The band of the antisymmetric N-H stretch of weakly hydrogen-bonded NH2 bonded to two Mo (one mode per cell) at the reacting site after the step NH3 → NH2* + H* (NH3 dissociates at a bond to H) on Mo(110) with a (2×1) half-layer of O in threefold hollows (1.1 nm² supercell) was studied in DFT (PBEsol) (remark: such values missed their lab check in r2SCAN+rVV10; the product may have lower forms), where its harmonic frequency equals 3381 cm^-1. An O atom (bonded to 2 In and 1 Ga; 2.99 Å from the defect) at an O vacancy (charge +2; the missing O was bonded to 3 In and 1 Ga; nearest metals Ga at 2.3 Å, In at 2.3 Å, In at 2.4 Å, In at 2.7 Å and Ga at 2.9 Å) in amorphous In-Ga mixed oxide with a molar In-to-Ga ratio of 1:2 was studied in LAK on r2SCAN geometries (remark: such values missed their lab check; a learned potential made the glass), where its C_Q (e²qQ/h) of ¹⁷O equals 4.79 MHz. Within r2SCAN meta-GGA, a-InGaZnO4 (cooled at 3 K/ps) with interstitial Cl (remark: a learned potential made the glass; not checked against measurements; a lower hop is often missed; one hop doesn't show how mobile it is) is found to have a standard deviation over sites of the lowest single-hop barrier for Cl migration, charge -1 of 0.52 eV. Within BEEF-vdW + harmonic transition-state theory on rescaled rev-vdW-DF2 geometries and vibrations, outward diffusion of N at the Si-terminated tetragonal WSi2(112) surface (the most weakly bound atom of an adsorbed layer of 4.8 N atoms/nm² (4 per cell), with the others left on the surface, from its most stable site up to 2.15 Å deep to that on the surface) (remark: not checked against measurements; the saddle leads to a state with a displaced host atom) is found to have a log10 of the rate coefficient in 1/s at 200 °C of 11.2, a log10 of the rate coefficient in 1/s at 300 °C of 11.5 and a log10 of the rate coefficient in 1/s at 400 °C of 11.7. antipolar orthorhombic (Pbca) HfO2 with Sr on 6.25% of the cation sites and Mo on 6.25% of the cation sites (stress-free, one quasi-random Hf28Sr2Mo2O64 cell) was studied in r2SCAN+rVV10 (remark: not checked against measurements), where its energy relative to the polar orthorhombic Pca2_1 phase equals -14.8 meV per formula unit. Within r2SCAN meta-GGA, the N_O-Ge_La associate in hexagonal lanthanum sesquioxide [P-3m1, trigonal] (charge 0, at a 4-fold site of O, C1 but nearly Cs symmetry, local vibrational mode: the 2nd highest of 2 found about its light atoms, mostly of atoms other than the defect's N) (remark: its lab check passed, but had no case like this; may lie within the host's longitudinal optical band) is found to have a harmonic vibrational frequency of 570 cm^-1. the gas-phase ligand exchange Mo(allyl)Cp(CO)2 + GeH4 = MoHCp(CO)2 + GeH3CH2CHCH2 was studied in transition-state theory with Eckart tunneling on ωB97M-V//ωB97X-D3(BJ) (remark: not checked against measurements), where its high-pressure-limit log₁₀(reaction efficiency per collision) at 100 °C equals -26.8, its high-pressure-limit log₁₀(reaction efficiency per collision) at 200 °C equals -22.0, its high-pressure-limit log₁₀(reaction efficiency per collision) at 300 °C equals -18.8 and its high-pressure-limit log₁₀(reaction efficiency per collision) at 400 °C equals -16.6. interstitial F atom in the vicinity of the a-HfO2/a-InGaZn4O7 interface (3.3 Å into the amorphous InGaZn4O7 from interface 1, bonded to 1 In + 1 Zn at charge -1) was studied in HISS (remark: one site in one model; shallow levels aren't counted; includes a wider rearrangement of the stack), where its stable defect charge from VBM to CBM of amorphous InGaZn4O7 equals -1 e. A gain peak (mostly the antisymmetric C-H stretch of CH3 bonded to O) in the infrared difference spectrum (after less before, reacting groups only, field normal to the surface, 20 cm-1 line width) of the step O-H* + SiMe3(OMe) → O-SiMe2(OMe)* + CH4 on amorphous SiO2 surface carrying 4.1 × 10¹⁴ OH/cm² (1.5 nm² supercell) was studied in r2SCAN+rVV10 (remark: not checked against measurements; one small patch, and a learned potential made the glass; the product may have lower forms), where its IR intensity increase ΔI per cell, as one line of the same peak height equals 8.8 km/mol. Reacted HBr (split into Br (with no bond to the surface) and H (on O)) on hydroxylated anatase TiO2(001) surface (4.7 terminal OH/nm²) (adsorbate coverage of 0.78 per nm²) was studied in r2SCAN on r2SCAN+rVV10 geometries (remark: the real surface's full reconstruction is left out; other products may be lower), where its vacuum-level shift upon adsorption (vs. the adsorbate-free surface) equals 1.01 eV. AlH(CH3)Cl on the Al-terminated (100) surface of NiAl was studied in detailed balance with unit sticking on optB88-vdW//rev-vdW-DF2 (remark: the same calculation in rev-vdW-DF2 missed its lab check on binding energies), where its log₁₀ of the desorption rate coefficient in s⁻¹ at 200 °C equals -9.0, its log₁₀ of the desorption rate coefficient in s⁻¹ at 300 °C equals -4.4 and its log₁₀ of the desorption rate coefficient in s⁻¹ at 400 °C equals -1.2. Within rev-vdW-DF2, the surface reaction SiH3CH3(ad) → CH3(ad) + SiH3(ad) on Si-terminated NiSi2(111) after deposition of 15.6 Si atoms/nm² (1.15 nm² surface supercell) is found to have a breaking C-Si bond distance at the TS of 2.30 Å, an imaginary frequency of the transition state (magnitude, rigid slab) of 513 cm^-1, a net charge on the adsorbate at the saddle point (Bader partitioning) of -0.10 e and a zero-point energy correction to the forward activation energy of -0.06 eV. A C atom (in C5HF6O2; bonded to H and 2 C) of reacted hexafluoroacetylacetone (enol) (split into C5HF6O2 (on Hf) and H (on O)) on fluorinated monoclinic HfO2(001), with 7.6 bridging F per nm² (coverage 0.95 per nm²) was studied in HSE06 ΔSCF on r2SCAN+rVV10 geometries (remark: its lab check passed, but had no case like this; one of several forms of this termination; the surface is metastable, as it has a lower form; other products may be lower), where its C 1s core-level binding energy (CLBE, from the surface's pre-adsorption vacuum level, aligned to one measured peak) equals 290.73 eV. interface diffusion of Bi along the Cu(111)‖3C-SiC(111) coincidence interface (Si-terminated 3C-SiC) (13:9 lattice match, 13.9° rotation, strains of -1.4% and -1.4% in SiC) was studied in RPBE (remark: the same calculation in r2SCAN missed its lab check; an idealized interface), where its relative energy of substitutional Bi, referenced to the most stable Bi state there equals 0.00 eV and its energy of the Bi_Cu–V_Cu pair relative to the most stable Bi state there equals 0.48 eV. Within r2SCAN meta-GGA, one additional Cl atom incorporated in an amorphous Ir45Ta55 matrix (one supercell, lowest-energy site, neighbors Ta 2.41, Ta 2.42, Ta 2.49, Ta 2.52, Ta 2.52, Ta 2.69 Å) (remark: a most stable site has a host atom moved to another place, and a lower one may have been missed; a learned potential made the glass) is found to have a Bader charge on Cl of -0.99 e, a Cl partial volume (approx.) of 14.7 Å^3 and a greatest distance moved by a host atom (one of the iridium atoms) of 3.29 Å. Within r2SCAN+rVV10, a free-standing HfO2 slab (parent phase: polar orthorhombic Pca21, orientation: (010), cation layers: 6) (c is the polar axis, 2×1 in-plane supercell, bare, 1 Si on Hf sites per 53 Å² cell, in the film's middle layers) (remark: not checked against measurements) is found to have a layer-resolved mean bond-vector change on doping, cation layer 1 from the higher-E_vac face of the pristine film of 0.09 Å, a layer-resolved mean bond-vector change on doping, cation layer 2 from the higher-E_vac face of the pristine film of 0.15 Å, a layer-resolved mean bond-vector change on doping, cation layer 3 from the higher-E_vac face of the pristine film of 0.31 Å, a layer-resolved mean bond-vector change on doping, cation layer 4 from the higher-E_vac face of the pristine film of 0.23 Å, a layer-resolved mean bond-vector change on doping, cation layer 5 from the higher-E_vac face of the pristine film of 0.07 Å and a layer-resolved mean bond-vector change on doping, cation layer 6 from the higher-E_vac face of the pristine film of 0.03 Å. Within r2SCAN with semicore states, an O atom (bonded to 1 Ga and 2 Zn at 1.84 to 1.97 Å) in amorphous InGaZnO_x (In/Ga/Zn molar ratio 1/1/2) (pristine, quenched model 7) (remark: such values missed their lab check; a learned potential made the glass) is found to have a C_Q (e²qQ/h) of ¹⁷O of 5.02 MHz. Ta on Hf's site next to interstitial H in HfZrO4 [Pc] (net spin 0 μB at charge -2 and 1 μB at charge -3) was studied in DD-r2SCAN, where its transition level ε(-2/-3) measured from the VBM equals 5.51 eV and its transition level ε(-2/-3) measured down from the CBM equals 0.82 eV. the reaction CH3CH2CH* → CH3CH2C* + H* on Si-terminated Mo5Si3(110) was studied in RPBE//rev-vdW-DF2, where its E_TS − E_IS, with the adsorbed reactant as initial state equals 0.64 eV. Within binary-encounter-Bethe (BEB) theory on G0W0 levels//ωB97X-D3(BJ), gaseous Zn(OMe) (name: methoxozinc) (remark: not checked against measurements) is found to have an incident electron energy at maximum ionization cross section of 86 eV. Ti substitution for Sc at the coincidence-lattice interface between Al3Sc(111) and O-terminated α-quartz SiO2(0001) (0.87 nm² of interface per solute atom, surface cell ratio 3:4, relative rotation 30°, residual SiO2 strain 1.7% / 1.7%) was studied in r2SCAN meta-GGA (remark: not checked against measurements; an idealized interface, with no sites tried inside the SiO2; the partner has distorted; a lower structure may exist; the conductor would break within itself first; the fracture surfaces are metastable; the bare oxygen-rich face may have a lower form), where its substitutional-solute segregation energy to the Al3Sc fracture surface from bulk Al3Sc (negative for favorable segregation) equals -0.03 eV. the gas-phase dissociation SiCl3(hfac)⁻ → SiCl3⁻ + hfac (hfac: hexafluoroacetylacetonato) was studied in ωB97M-V//ωB97X-D3(BJ) (remark: not checked against measurements), where its ΔE_diss(0 K) equals 4.09 eV. The point defect B_Cd in Mg3CdTe4 [P-43m, cubic] (ordered alloy) was studied in DD-RSH-CAM (remark: a further charge may be stable; this method missed its lab check), where its most positive stable charge equals 1 e and its lowest thermodynamically stable charge state equals -1 e. Within r2SCAN+rVV10, antipolar orthorhombic (Pbca) Hf0.5Zr0.5O2 with La on 6.25% of the cation sites and Ta on 6.25% of the cation sites (clamped to the polar phase's (001) plane at -2% biaxial strain, in its own lowest orientation, one quasi-random Hf14Zr14La2Ta2O64 cell) (remark: not checked against measurements) is found to have an energy difference from the polar Pca2_1 film, E − E_film(Pca2_1) of -45.3 meV per formula unit. Ge on Ga's site next to interstitial N in wurtzite GaN [P63mc] (net spin 2 μB at charge +2 and 1 μB at charge +1) was studied in r2SCAN meta-GGA (remark: the pair isn't bound at some charges), where its ΔQ in the one-dimensional configuration coordinate diagram (+2/+1) equals 1.85 amu^½ Å and its maximum ionic displacement between the +2 and +1 charge states equals 0.09 Å. Within r2SCAN meta-GGA, an O atom (neighbours Ga at 1.84 Å (which has 4 O), Zn at 1.90 Å (4 O), Zn at 1.96 Å (4 O); 3.99 Å from the defect) at an O vacancy holding two H (charge 0; as two H on metals; the missing O was bonded to 4 Zn; nearest metals Zn at 1.6 Å, Zn at 2.1 Å, Zn at 2.1 Å, Zn at 2.7 Å and Zn at 3.5 Å) in amorphous Ga-Zn mixed oxide with a molar Ga-to-Zn ratio of 1:5 (remark: such values missed their lab check; a learned potential made the glass; includes a lasting rearrangement of the glass) is found to have a C_Q (e²qQ/h) of ¹⁷O of 4.38 MHz and an electric field gradient asymmetry parameter of 0.49. Within TASK, a C vacancy with added 3 H near the interface of SiO2 on the polar faces of 4H-SiC (4H-SiC(0001) Si-face/SiO2, interface no. 1, 3.8 Å on the semiconductor side) (remark: one site in one model; shallow levels aren't counted) is found to have a lowest-formation-energy charge state with the Fermi level at the valence band edge of 4H-SiC of 1 e and a q at E_F = E_CBM (4H-SiC) of -1 e. The etch reaction YF3(s) + CO(g) → YF3(CO)(g) of YF3 bulk phase [Pnma] was studied in r2SCAN+rVV10, where its overall ΔE per removed atom equals 4.27 eV. A surface Ir atom (bonded to 9 Ir, and to Mo of the adsorbate; 0.1 Å above the adsorbate-free surface's top heavy atom) beside the adsorbed product of the step MoCl5 → MoCl4* + Cl* on clean Ir(111) (adsorbate coverage of 0.98 per nm²) was studied in RPBE ΔSCF on r2SCAN+rVV10 geometries (remark: its lab check passed, but had no case like this; the product may have lower forms), where its Ir 4f7/2 BE (vs. E_F, one-point calibration to experiment) equals 60.85 eV and its Ir 4f7/2 core-level shift with respect to the substrate line equals 0.04 eV. Within r2SCAN-D4//rev-vdW-DF2, solid Bi(C9H18NSe2)3 (C9H18NSe2 has SMILES CCCCN(CCCC)C(=[Se])[Se-]) (crystalline molecular solid, P-1, 4 formula units per primitive unit cell, crystallographic disorder removed in the model) (remark: the same calculation in rev-vdW-DF2 missed its lab check on differences between like compounds) is found to have a vibrationless sublimation energy Δ_subE at 0 K of 243.1 kJ/mol, a Δ_subH at 298 K (approximated by static Δ_subE − 2RT) of 238.1 kJ/mol and a ΔE_disp (D4 part of the static sublimation energy) of 157.7 kJ/mol. Within detailed balance with unit sticking on optB88-vdW//rev-vdW-DF2, SiH2Br2 on the Si-terminated ZrSi2(021) surface (axes c < a < b) (remark: the same calculation in rev-vdW-DF2 missed its lab check on binding energies) is found to have a log₁₀ of the desorption rate coefficient in s⁻¹ at 200 °C of 11.0, a log₁₀ of the desorption rate coefficient in s⁻¹ at 300 °C of 12.0 and a log₁₀ of the desorption rate coefficient in s⁻¹ at 400 °C of 12.6. adsorbed HCHO → adsorbed CH2 + adsorbed O on Rh(111) bearing 2.5 Me-amd ligands per nm² (1.57 nm² cell, Me-amd: N,N'-dimethylacetamidinate) was studied in RPBE//rev-vdW-DF2, where its E_TS − E_IS, with the adsorbed reactant as initial state equals 1.19 eV and its transition-state energy relative to the separately adsorbed products equals 1.25 eV.